Simulation summary

MnFe2Ge3 in Cmmm, Al substituting for Ge (site 2 of 2), 1 in 18; DFT (LDA); density of states within about 0.4 eV of the Fermi level: 0.691 states/eV per atom; spin polarisation near the Fermi level: -32.74 %; net spin moment of the cell: 30.71 μB; largest spin moment on one atom: 2.369 μB
TiNb2Ga4 in I4/mmm, #139; optB88-vdW; density of states within about 0.4 eV of the Fermi level: 0.434 states/eV per atom
Ti2Nb2GaC3 in P6_3/mmc, #194; BEEF-vdW; density of states within about 0.4 eV of the Fermi level: 0.456 states/eV per atom
MnIr4 in I4/m, #87; LAK (remark: not the ground state); density of states within about 0.4 eV of the Fermi level: 0.756 states/eV per atom; spin polarisation near the Fermi level: 28.39 %; largest spin moment on one atom: 3.705 μB
WMo2VSe8 in Pmm2, neutral Mo interstitial, 24-atom cell; GFN1-xTB (tight binding) (remark: doubtful: the cells may differ in a second way, such as a distortion that only some of them made, so their differences needn't come from the stated change); density of states within about 0.4 eV of the Fermi level: 0.718 states/eV per atom
NbFeNiGa in F-43m, #216, V_Fe⁰, periodic cell with 32 atoms; DFT-PBEsol (remark: doubtful); density of states within about 0.4 eV of the Fermi level: 0.707 states/eV per atom; spin polarisation near the Fermi level: -0.17 %; net spin moment of the cell: 9.308 μB; largest spin moment on one atom: 1.366 μB
Pd5Al2 in C2/c; DFT (r2SCAN); density of states within about 0.4 eV of the Fermi level: 0.369 states/eV per atom
ZnAl in P4/mmm, #123, Mg_Zn, sublattice concentration 1/16; DFT (r2SCAN); density of states within about 0.4 eV of the Fermi level: 0.314 states/eV per atom
CaAuPb2 in P4/nmm, #129; BEEF-vdW; density of states within about 0.4 eV of the Fermi level: 0.483 states/eV per atom
HfTaPd6 in P6_3/mmc, #194; hybrid DFT (HSE06); density of states within about 0.4 eV of the Fermi level: 0.222 states/eV per atom
Mg9AgIn2 in P4/mmm, #123, Sn_In, sublattice concentration 1/8; hybrid DFT (HSE06); density of states within about 0.4 eV of the Fermi level: 0.357 states/eV per atom
Ca3Au2AgIn3 in P31m, #157, Au_In⁰, periodic cell with 27 atoms; DFT-PBEsol; density of states within about 0.4 eV of the Fermi level: 0.511 states/eV per atom
Sc10Sn3Sb3 in P31m, #157, Al_Sb, sublattice concentration 1/9; r2SCAN+D3(BJ); density of states within about 0.4 eV of the Fermi level: 0.721 states/eV per atom
TiTaMoRu in F-43m, #216; hybrid DFT (HSE06); density of states within about 0.4 eV of the Fermi level: 0.604 states/eV per atom
MoNi5 in F-43m, #216; hybrid DFT (HSE06); density of states within about 0.4 eV of the Fermi level: 0.627 states/eV per atom; shear modulus (Hill average): 72.67 GPa; Young's modulus (Hill average): 198.4 GPa; elastic constant C11: 342.8 GPa; elastic constant C12: 195.8 GPa; elastic constant C44: 72.11 GPa
AuAg4Al in Cmmm, #65, V_Ag⁰ (site 1 of 2), periodic cell with 36 atoms; DFT (r2SCAN); density of states within about 0.4 eV of the Fermi level: 0.291 states/eV per atom